| Formula | Symmetry | Functional | B_0 [GPa] |
|---|---|---|---|
| zirconium ditelluride | Pnma | DFT (r2SCAN) | 50 |
| pyrochlore lanthanum cerate | - | r2SCAN+rVV10 | 144 |